Task: estimate the harmonic transition-state theory on RPBE//rev-vdW-DF2 result for the reaction Ni(iPr-amd)2* → Ni(iPr-amd)* + iPr-amd* on Al/Ni-terminated NiAl(110) precovered with 4.9 C2H5 per nm² (1.64 nm² cell, iPr-amd: N,N'-diisopropylacetamidinate) (remark: the barrier may be too high, as the path starts above the reactants' lowest state; may be too fast, as any rise to the separated fragments isn't counted; the reactant is unbound in this method, so this means little).
Answer: log10 of the rate constant of the forward reaction in s⁻¹ at 200 °C -29.5, log10 of the rate constant of the forward reaction in s⁻¹ at 300 °C -22.2 and log10 of the rate constant of the forward reaction in s⁻¹ at 400 °C -17.0

Task: estimate the rev-vdW-DF2 with HSE06 band edges result for Pt_Hf in zircon-type HfO₄Si (with the pure elements as reservoirs) (remark: not checked against measurements).
Answer: formation energy ΔE_f with the Fermi level at the center of the bandgap 12.13 eV and defect charge state q (E_F at midgap) -1 e

Task: estimate the DD-PBE0 on HSE06 geometries result for the (F_O–N_O) defect complex in HfO₄Zr [Pc] (polar orthorhombic phase, Hf and Zr in alternate (001) planes, charge -1, spin 1/2, on the O site with 1 Hf and 2 Zr at a mean 2.11 Å and the O site with 2 Hf and 2 Zr at a mean 2.19 Å, about C1 symmetry, nucleus: O with 2 Zr at 2.01 to 2.20 Å and 1 Hf at 2.08 Å, 2.2 Å from the atom with the most spin).
Answer: isotropic ¹⁷O hyperfine constant A_iso -5.09 MHz, ¹⁷O anisotropic hfi parameter (A∥ − a)/2 -3.71 MHz, ¹⁷O quadrupole coupling constant 1.80 MHz and Voronoi spin population of the atom 0.056 electrons

Task: estimate the r2SCAN result for tungsten substituted for aluminum at the coincidence-site-lattice (CSL) interface of Al₃Sc(111) and Ru(0001) (one solute atom per 0.87 nm², matched at 3:13 surface cells, rotated by 16.1°, Ru strained by 2.7% and 2.7%) (remark: not checked against measurements; an idealized interface, with no sites tried inside the Ru; the conductor would break within itself first).
Answer: ΔE_FS of a substitutional solute, bulk Al₃Sc site to Al₃Sc fracture surface (negative if bound) 0.12 eV

Q: What does r2SCAN give for Y on Zr's site next to a vacancy of O in monoclinic ZrO2 [P21/c] (in its lowest form at each charge) (remark: not checked against measurements)?
A: The V_rel (q = +1, E_F = VBM) is 4.7 Å³, the relaxation volume in charge state +1 with the Fermi level at the conduction band minimum is 4.8 Å³, the rate of change of the formation energy with equibiaxial tensile strain in (001), charge +1, Fermi level at the top of the valence band is -42 meV/% and the strain derivative of the defect formation energy under uniaxial tension along [100], charge state +1, Fermi level at the VBM is -4 meV/%.

Task: estimate the optB88-vdW//rev-vdW-DF2 result for the reaction CuI* + Al* → AlI* + Cu* on Al-terminated θ-CuAl2(001) precovered with 15.7 Al per nm² (1.46 nm² cell) (remark: the same calculation in rev-vdW-DF2 missed its lab check on clean surfaces' barriers; the surface itself rearranges; an adsorbed state may be short-lived; the barrier may be too low, as DFT didn't follow the whole path; DFT didn't follow the whole path).
Answer: reverse activation barrier from the separately adsorbed products 0.57 eV

Task: estimate the HSE06 ΔSCF on r2SCAN+rVV10 geometries result for an N atom (bonded to 2 C and Si) of intact adsorbed SiH(NMe2)3 on clean (101)-oriented anatase-type TiO₂ surface (coverage 0.86 per nm²) (remark: its lab check passed, but had no case like this; at best metastable, as a reacted form is lower).
Answer: N 1s core ionization energy (relative to the vacuum level of the surface with no adsorbate, calibrated using one experimental peak) 404.42 eV

Task: estimate the r2SCAN+rVV10 result for the band of the torsion of NH2 bonded to Al (mixed with the wag of NH2 bonded to Al; rock of NH2 bonded to Al; one mode per cell) at the reacting site before the step N-H* + HfCl4 → N-HfCl3* + HCl on NH₂/H-terminated AlN(10-10) (one NH₂ on each surface Al, one H on each surface N) (0.9 nm² cell) (remark: not checked against measurements; less sure, as it couples to atoms that were held).
Answer: surface-normal component of the infrared intensity per cell 15 km/mol

Q: What does RPBE give for an ordered alloy with vanadium at a site fraction x = 1/8 on the titanium sublattice of NTi [Fm-3m] (neutral Ti7VN8 cell of symmetry Fm-3m, in tension along [100], other stresses relaxed) (remark: not checked against measurements; earlier instabilities weren't tested; the pure host has one before its peak)?
A: The ideal tensile strength σ_ideal at the first Cauchy stress maximum is 28.2 GPa and the engineering tensile strain at peak stress is 13.6 %.

Task: estimate the r2SCAN molecular dynamics result for one impact of a neutral 25 eV Ar atom on hydroxylated monoclinic HfO2(001), with 7.6 bridging OH per nm², after adding 7.6 HF per nm² (incident along the normal, on a line that passes 1.80 Å from H 0.1 Å above the top and 0.96 Å from F 0.9 Å below the top, slab at 0 K) (remark: the total energy wasn't well conserved; one trajectory, not a mean).
Answer: maximum E_recoil over all O atoms of the slab 1.70 eV, maximum E_recoil over all Hf atoms of the slab 1.05 eV, maximum E_recoil over all H atoms of the slab 0.85 eV and maximum E_recoil over all F atoms of the slab 9.00 eV

Q: What does r2SCAN give for the (Ca_Ga–V_O) defect complex in monoclinic Ga₂O₃ (charge +1, on the Ga site with 4 O at 1.84 to 1.87 Å, the O site with 3 Ga at 1.84 to 1.94 Å and the Ga site with 6 O at 1.94 to 2.07 Å) (remark: such values missed their lab check)?
A: The initial-state O 1s BE shift vs. pristine bulk (one atom, 1.8 Å from defect center) is 0.72 eV, the initial-state O 1s BE shift vs. pristine bulk (one atom, 2.3 Å from defect center) is 0.48 eV, the initial-state O 1s BE shift vs. pristine bulk (one atom, 2.6 Å from defect center) is 0.39 eV, the initial-state O 1s BE shift vs. pristine bulk (one atom, 2.9 Å from defect center) is -0.58 eV, the initial-state O 1s BE shift vs. pristine bulk (one atom at 3.1 Å from the defect center, lower-valued of 2 distinct environments there) is -0.59 eV and the initial-state O 1s core-level binding energy shift relative to the pristine crystal for an atom 3.1 Å from the defect center (higher value of 2 inequivalent site types at that distance) is 0.59 eV.

Task: estimate the result of a mean-field microkinetic model on optB88-vdW//rev-vdW-DF2 (worse than guessing on published processes) for thermal atomic layer deposition of Cu on Cu(111) using [CuI]3, CH₃CH₂I and H₂, pulsed in that order (doses: 10 Pa for 2 s then 100 Pa for 10 s then 100 Pa for 10 s, with 5 s purges) (remark: this model missed its lab check; growth may be false or begin too cold, as the functionals may put it too far downhill; unlimited, CVD-like growth from an endless supply of gas).
Answer: net per-cycle Cu growth at 400 °C 4.8 atoms/nm²

Task: estimate the ωB97M-V//ωB97X-D3(BJ) result for the gas-phase dissociative ionization e⁻ + MgCp(vinyl) → Mg(vinyl)⁺ + Cp + 2 e⁻ (remark: not checked against measurements).
Answer: 0 K thermochemical limit for the reaction 10.29 eV

Task: estimate the r2SCAN+rVV10 result for wurtzite AlN with 25% Sr and 25% Ge on the cation sublattice (stress-free, one quasi-random Al24Sr12Ge12N48 cell, single domain).
Answer: piezoelectric tensor component e33 at fixed internal coordinates -0.53 C/m2, internal-strain contribution to the piezoelectric constant e33 1.25 C/m2 and frozen-ion elastic constant C33 355 GPa

Task: estimate the r2SCAN+rVV10 result for the reaction Si-O + HBr → Si-Br + H-O of one molecule with one Si-O bond in OSG network (SiCOH) of composition Si₃₀C₁₀O₅₅H₃₀ with a third as many CH3 groups as silicon atoms (at one 1.65 Å bond picked for a low transition state, with the attacked Si bonded to 3 O and 1 C, and the leaving O to 2 Si at an angle of 122° to the bond) (remark: this method missed its lab check on reaction energies; the glass is a bond-switching model).
Answer: Δ_rG at 25 °C and gas partial pressures of 1 bar each 0.79 eV, Δ_rG at 400 °C and gas partial pressures of 1 bar each 1.33 eV and Δ_rG at 900 °C and gas partial pressures of 1 bar each 2.00 eV

Task: estimate the r2SCAN+rVV10 result for a single Sb adatom on bare β-Si3N4(0001) (remark: the surface is metastable, as it has a lower form).
Answer: shortest interatomic distance to N at the top of the lowest hopping barrier 2.09 Å, elevation above the unadsorbed surface's outermost atom at the activated state of the easiest hop 1.37 Å, q_Bader at the saddle point of the easiest hop 0.49 e and abs(μ_spin) on the adatom (Hirshfeld, easiest-hop saddle) 0.90 μ_B

Task: estimate the B3LYP-D4/C-PCM with no outer waters result for [WO₂(C₂H₃O₂)(OH)(H₂O)₂] in aqueous solution (distorted octahedral, singlet, ligand bound by 1 carboxyl O; ligand, in any protonation state: acetate).
Answer: W–O(carboxyl) bond length 2.023 Å, bond distance between tungsten and the oxo oxygen 1.733 Å, W–OH distance 1.916 Å, minimum W–O(H2O) bond distance 2.292 Å and greatest tungsten–oxygen bond length to an aqua ligand 2.343 Å

Q: What does r2SCAN-D4/SMD//B3LYP-D4 give for aqueous-phase Si–N bond cleavage by H2O in the silicon nitride model cluster Si(NH₂)₃-NH₂ (no further explicit waters, etchant at 1 mol/L, associative path) (remark: this method missed its lab check; the change with temperature is unreliable; ωB97M-V's Si-N barriers are far below those from measured etch rates)?
A: The log10(k_Eyring/s⁻¹) per bond at 80 °C in pure water is -1.6 and the log10(k_Eyring/s⁻¹) per bond at 160 °C in pure water is 0.3.

Q: What does harmonic transition-state theory on RPBE//rev-vdW-DF2 give for the reaction TaBr5* → TaBr4* + Br* on Si-terminated TaSi2(10-12) precovered with 3.9 N(CH3)2 per nm² (1.53 nm² cell) (remark: it may split as it lands; the surface itself rearranges; may be too fast, as any rise to the separated fragments isn't counted; the reactant is unbound in this method, so this means little)?
A: The log10 of the rate constant of the forward reaction in s⁻¹ at 200 °C is -3.8, the log10 of the rate constant of the forward reaction in s⁻¹ at 300 °C is -0.9 and the log10 of the rate constant of the forward reaction in s⁻¹ at 400 °C is 1.1.

Q: What does LAK give for Al replacing Hf in the TiN(001)/m-HfO₂(010)/TiN(001) stack with 7.5 additional O per square nanometre (5.8 Å from the electrode's outer plane at interface 1, in the monoclinic HfO2, at a site bonded to 7 O, 9.4×10¹³ per cm²) (remark: one site in one model)?
A: The charge state q(E_F = E_F,electrode) is -1 e, the electrons donated by the defect to the electrode (Bader) is -0.35 and the atoms-in-molecules (AIM) net charge on the aluminum atom is 2.60 e.

Task: estimate the transition-state theory on r2SCAN+rVV10 result for the reaction Al-O + NH3 → Al-NH2 + H-O of one molecule with one Al-O bond in non-crystalline LaAlO₃ (at one 1.81 Å bond picked as typical, with the attacked Al bonded to 4 O, and the leaving O to 2 Al and 2 La at angles of 94°, 97° and 158° to the bond) (remark: not checked against measurements; a learned potential made the glass; other bonds change too; includes the molecule's move from another atom, where it may react more easily; rough, as the saddle's unstable mode wasn't resolved; the attacked bond doesn't fully break; no tunnelling or back reaction).
Answer: log10 of the pre-exponential factor in s⁻¹ at 25 °C, including the zero-point contribution 13.5, log10 of the pre-exponential factor in s⁻¹ at 400 °C, including the zero-point contribution 13.3 and log10 of the pre-exponential factor in s⁻¹ at 900 °C, including the zero-point contribution 13.2

Task: estimate the PW6B95-D3(BJ)//ωB97X-D3(BJ) result for the gas-phase addition MoO2(acac)2 + BCl3 → MoO(BCl2O)(acac)2Cl (acac: acetylacetonate) (remark: not checked against measurements).
Answer: Δ_rH(298 K) -30.2 kJ/mol

Task: estimate the r2SCAN+rVV10 result for SiMe3Cl adsorbed on α-cristobalite SiO2(101) with 4.9 Cl per nm² (coverage 0.61 per nm², intact).
Answer: E_def(surface) 0.03 eV, adsorbate preparation energy 0.00 eV, interaction energy (E_int) of the distorted fragments, adsorbate and surface -0.36 eV and non-local dispersion part of the adsorption energy -0.29 eV

Task: estimate the RPBE//rev-vdW-DF2 result for the reaction NiCp2* + H* → Ni(Cp)* + CpH* on Ni/Si-terminated NiSi(010) (axes b < a < c) (remark: this method puts whole depositions too far uphill; may include a sideways shift of the top layer, which this method favours).
Answer: surface reaction energy ΔE, each adsorbate in its own cell -1.70 eV